Computed values

formula, case, functional, remark, Arrhenius activation energy for reaction from the adsorbed state (250 °C) [eV], "lg(A/s⁻¹) for the forward reaction of the adsorbed reactant, T = 250 °C", log10(k/s⁻¹) from the adsorbed state at 250 °C, log10 of the reverse rate constant in s⁻¹ at 250 °C, "log10 of the forward rate per site in s⁻¹ at 250 °C, ignoring the reverse reaction"
OH-terminated amorphous SiO₂ (4.1 OH nm⁻²), "reaction O-H* + Ru(tmm)(CO)3 → O-Ru(CO)3(tmm·H)* (Ru(tmm)(CO)3 = tricarbonyl(trimethylenemethane)ruthenium) at a full inhibitor layer of CF3COOH (bound by CF3COOH + OH* → C2O2F3* + H2O; 3.4 per nm²), less one molecule per cell,, 1.45 nm² periodic slab, gas held at 10 Pa", transition-state theory on r2SCAN+rVV10, "not checked against measurements; from a constrained structure, not a true saddle; one patch of a glass that a learned potential made; the slab has a lower form; with estimated vibrations", 1.18, 11.9, 0.6, 5.1, -7.6